Simulation summary

We ran r²SCAN on InPrRh (space group P-62m) (remark: 4f levels left out) and found that its calculated electronic band gap is 0.00 eV.